First-principles data

* diamond cubic Si, point defect Mo_Si, net spin 2 μB at charge 0 and 1 μB at charge -1: HSE06 + one-dimensional multiphonon theory (remark: such values missed their lab check badly, and real capture can be far faster) direct multiphonon electron capture cross-section at room temperature, charge state 0 1.3e-15 cm², direct multiphonon electron capture cross-section at 150 K, charge state 0 2.2e-15 cm², direct multiphonon electron capture cross-section at 450 K, charge state 0 9e-16 cm², electron capture coefficient Cn at room temperature by direct multiphonon capture, initial charge state 0 2.7e-08 cm³/s, thermal activation energy of σn near 300 K, electron capture at q = 0 -0.02 eV
* zinc blende GeSi, point defect Bᵢ, an ordered alloy, net spin 1 μB at charge 0 and 0 μB at charge -1, in a metastable form at charge -1: HISS + one-dimensional multiphonon theory with HSE06 coupling (remark: one charge is never the lowest (negative U); a lower electronic state was found; such values missed their lab check badly, and real capture can be far faster) direct multiphonon electron capture cross-section at room temperature, charge state 0 8.1e-15 cm²
* baddeleyite-type HfO₂, F_O-Hᵢ complex, on the O site with 3 Hf neighbours at a mean 2.08 Å, net spin 1 μB at charge +1 and 0 μB at charge 0, in a metastable form at charge +1: HISS + one-dimensional multiphonon theory with HSE06 coupling (remark: one charge is never the lowest (negative U); one vibration describes it poorly; other routes probably dominate; depends on where the coupling is taken; such values missed their lab check badly, and real capture can be far faster) direct multiphonon electron capture cross-section at room temperature, charge state +1 2.6e-16 cm²
* wurtzite AlN (space group P6₃mc), Y_Al-V_Al complex, net spin 3 μB at charge 0 and 2 μB at charge -1: DD-r2SCAN + one-dimensional multiphonon theory with HSE06 coupling (remark: the spin is unsure; from an extrapolated curve; other routes probably dominate; depends on where the coupling is taken; such values missed their lab check badly, and real capture can be far faster) direct NMP hole capture cross section, 300 K, charge state -1 2.7e-21 cm²
* α-Al₂O₃ (space group R-3c), point defect P_Al, net spin 1 μB at charge -3 and 0 μB at charge -4: HISS + one-dimensional multiphonon theory with HSE06 coupling (remark: one charge is never the lowest (negative U); an unsure charge correction; the repulsion is overstated; such values missed their lab check badly, and real capture can be far faster) direct multiphonon electron capture cross-section at room temperature, charge state -3 3.9e-21 cm²
* beta-Si3N4 (space group P63/m), interstitial C, net spin 0 μB at charge +2 and 1 μB at charge +1: DD-r2SCAN + one-dimensional multiphonon theory with HSE06 coupling (remark: such values missed their lab check badly, and real capture can be far faster) direct NMP hole capture cross section, 300 K, charge state +1 5.6e-19 cm²
* bixbyite In₂O₃, point defect P_O, net spin 1 μB at charge +2 and 0 μB at charge +1: r2SCAN + one-dimensional multiphonon theory with HSE06 coupling (remark: it has rearranged away from the named sites; one charge is never the lowest (negative U); the host also self-traps holes; the repulsion is overstated; such values missed their lab check badly, and real capture can be far faster) direct NMP hole capture cross section, 300 K, charge state +1 9.2e-22 cm²
* 4H-CSi, point defect Agᵢ, net spin 1 μB at charge 0 and 0 μB at charge -1, in a metastable form at charge -1: HSE06 + one-dimensional multiphonon theory (remark: one charge is never the lowest (negative U); such values missed their lab check badly, and real capture can be far faster) direct multiphonon electron capture cross-section at room temperature, charge state 0 9.3e-15 cm², direct multiphonon electron capture cross-section at 150 K, charge state 0 1.2e-14 cm², direct multiphonon electron capture cross-section at 450 K, charge state 0 7.9e-15 cm², electron capture coefficient Cn at room temperature by direct multiphonon capture, initial charge state 0 1.8e-07 cm³/s, thermal activation energy of σn near 300 K, electron capture at q = 0 -0.01 eV